Simulation summary

## SrNiGe2 [Cmcm]
DFT (r2SCAN) results
mean atomic volume: 20 Å³/atom

## Gd₄B₂N₅ [C2/m]
DFT (r2SCAN) results
mean atomic volume: 13 Å³/atom

## La2CoRuAl6 [Fm-3m]
DFT (r2SCAN) results
mean atomic volume: 20 Å³/atom

## Sc₆AgAl₂ intermetallic [P4₂/mnm]
DFT (r2SCAN) results
mean atomic volume: 22 Å³/atom

## LaMnGa₄ intermetallic [Pmma]
DFT (r2SCAN) results
mean atomic volume: 19 Å³/atom

## Ca₂Ni₂Au intermetallic [Immm]
DFT (r2SCAN) results
mean atomic volume: 19 Å³/atom

## MgZnIn [F-43m]
DFT (r2SCAN) results
mean atomic volume: 22 Å³/atom

## Sr₃Al₂SnO₉ (strontium aluminum tin oxide) [P-3m1]
DFT (r2SCAN) results
mean atomic volume: 12 Å³/atom

## Fe₂ScCl₈ (iron scandium chloride) [Cm]
r2SCAN+U+rVV10 results
mean atomic volume: 26 Å³/atom

## RuRhGaSi (ruthenium rhodium gallium silicide) [F-43m]
DFT (r2SCAN) results
mean atomic volume: 13 Å³/atom

## CuCoMnSe₃ (copper cobalt manganese selenide) [P2₁/m]
r2SCAN+rVV10 results
mean atomic volume: 20 Å³/atom

## Cs2CrCl2F4 [I4/mmm]
r2SCAN+U+rVV10 results
mean atomic volume: 22 Å³/atom

## FePd₆Ga intermetallic [P4/mmm]
DFT (r2SCAN) results
mean atomic volume: 15 Å³/atom

## CuSbBO₅ [C2/c]
DFT (r2SCAN) results
mean atomic volume: 10 Å³/atom

## Fr2LiRh3F12 [R-3m]
DFT (r2SCAN) results
mean atomic volume: 16 Å³/atom

## TaSb₃O₈ [Pc]
DFT (r2SCAN) results
mean atomic volume: 13 Å³/atom